Computed values

CaSn<sub>3</sub>O<sub>4</sub>, nanosheet, +3% biaxial strain in its plane / HSE06@PBE / calculated lowest direct bandgap: 2.861 eV